## KSnO(PO4) [Pna2_1], substitutional Pr on the K site, site 4a at 0.13 0.78 0.26, in the growth that favours it most
r²SCAN with HSE06 band edges results
remark: further charges may be stable
defect formation energy at the valence band maximum (q = +1): 0.12 eV

## TiPd3Au [P-1]
DFT (r2SCAN) results
electric field gradient Vzz at Au: 8.34 ×10²¹ V/m²
asymmetry parameter η of the Au EFG tensor: 0.71

## PuWN3 [R3c]
DFT (r2SCAN) results
P(EF): 95 %

## CuBS2 [P2_1]
DFT (r2SCAN) results
rms vibrational amplitude of Cu in the a direction at 298 K: 0.113 Å
b-axis RMS displacement of Cu at 298 K: 0.128 Å
root mean square atomic displacement (Cu, ∥ c, 298 K): 0.107 Å
rms vibrational amplitude of B in the a direction at 298 K: 0.115 Å
b-axis RMS displacement of B at 298 K: 0.099 Å
root mean square atomic displacement (B, ∥ c, 298 K): 0.088 Å

## ZrNbCo2 [P2_1/m]
r²SCAN + SOC results
magneto-crystalline anisotropy energy density K_MCA: 0.24 MJ/m³
E_MCA: 0.046 meV per magnetic atom

## Al(111)/MgB-ended MgB2(10−14) (aluminium diboride structure)
r²SCAN+rVV10 results
wetting angle θ: 25 °

## Rh4IrIn5 [P4/mmm], 193Ir Mössbauer spectrum
DFT (r2SCAN) results
electric quadrupole splitting at the iridium nucleus: 0.60 mm/s
electric field gradient Vzz at Ir: 3.92 ×10²¹ V/m²
asymmetry parameter η of the Ir EFG tensor: 0.00

## Sc2CoNiGa [Imm2]
r²SCAN + SOC results
magneto-crystalline anisotropy energy density K_MCA: 0.034 MJ/m³
E_MCA: 0.017 meV per magnetic atom

## chekhovichite (Bi2Te2O5(TeO3)2), n-type carriers
r²SCAN + SOC results
remark: The electrons are so heavy that they may hop rather than move in bands, which the calculation assumes
absolute Seebeck coefficient S(T = 900 K) at doping level N = 1e+18 cm⁻³: -771 μV/K
absolute Seebeck coefficient S(T = 900 K) at doping level N = 1e+19 cm⁻³: -573 μV/K
absolute Seebeck coefficient S(T = 900 K) at doping level N = 1e+20 cm⁻³: -374 μV/K
absolute Seebeck coefficient S(T = 900 K) at doping level N = 1e+21 cm⁻³: -174 μV/K

## CaAl2SiO4(OH)4 [I4_1/a], at 300 K
DFT (r2SCAN) results
frequency at 90% cumulative lattice thermal conductivity: 288 cm⁻¹

## MnAl3 [I4/mmm]
r²SCAN + SOC results
magneto-crystalline anisotropy energy density K_MCA: -0.16 MJ/m³
E_MCA: -0.059 meV per magnetic atom

## V6Mn5Ir [Immm]
r²SCAN + SOC results
magneto-crystalline anisotropy energy density K_MCA: 1.50 MJ/m³
E_MCA: 0.14 meV per magnetic atom

## Y5Au2In [I4/mcm]
DFT (r2SCAN) results
magnitude of CQ(In): 109 MHz
highest In NQR frequency: 18.1 MHz

## anatase TiO2, Ni at an interstitial site
r²SCAN with HSE06 band edges results
E_ZPL (electron capture, initial charge +3): 1.83 eV
Franck–Condon shift for electron capture at charge +3: 0.70 eV
⟨ħω⟩ (e⁻ capture, initial q = +3): 67 meV
lower-bound estimate of the Huang–Rhys parameter S for electron trapping in charge state +3: 10.5
classical barrier height Eb for radiationless electron capture at defect charge +3: 0.45 eV
Eem (radiative e⁻ capture, initial charge +3): 1.12 eV

## CdZnO2 [P-4m2]
DFT (r2SCAN) results
electron-polaron mass m_pol: 0.12 m0
polaron-renormalized hole effective mass: 1.7 m0

## CsTlSe4 [Cm]
r²SCAN+rVV10 shifted to the HSE06 gap results
optical absorption coefficient for vertical transitions at a wavelength of 589 nm: 15 per μm

## Ti4Mo3Ir [Pmmm]
DFT (r2SCAN) results
electric field gradient Vzz at Ir: 18.3 ×10²¹ V/m²
asymmetry parameter η of the Ir EFG tensor: 0.28
magnitude of CQ(Ir): 361 MHz
highest Ir NQR frequency: 183 MHz

## Ac2BiIrO8 [P-1], 193Ir Mössbauer spectrum
DFT (r2SCAN) results
electric quadrupole splitting at the iridium nucleus: -1.24 mm/s
electric field gradient Vzz at Ir: -7.53 ×10²¹ V/m²
asymmetry parameter η of the Ir EFG tensor: 0.63

## BP(111)B covered by hexagonal GaN(0001)A
r²SCAN+rVV10 with HSE06 band edges results
valence band offset (GaN relative to BP): -1.61 eV
conduction band offset (GaN relative to BP): -0.36 eV

## U2PtC2 [I4/mmm]
DFT (r2SCAN) results
electric field gradient Vzz at Pt: -45.0 ×10²¹ V/m²
asymmetry parameter η of the Pt EFG tensor: 0.00

## Sr2NbN3 [C2/c], V on Nb's site
r²SCAN with HSE06 band edges results
(-/0) level's depth below the conduction band minimum: 0.30 eV

## AgAuBr2 [C2/m], 197Au Mössbauer spectrum
r²SCAN+rVV10 results
electric quadrupole splitting at the gold nucleus: -3.70 mm/s
electric field gradient Vzz at Au: -34.6 ×10²¹ V/m²
asymmetry parameter η of the Au EFG tensor: 0.22

## PdPtSi [P-62m]
DFT (r2SCAN) results
asymmetry parameter η of the Pd EFG tensor: 0.37
electric field gradient Vzz at Pt: -1.32 ×10²¹ V/m²
asymmetry parameter η of the Pt EFG tensor: 0.05

## FeNi2Pd9 [P4/mmm]
DFT (r2SCAN) results
E above hull: 41 meV per atom
density of states at the Fermi energy: 0.89 per eV per atom
unrenormalised electronic heat capacity coefficient: 25.2 mJ/(mol K²)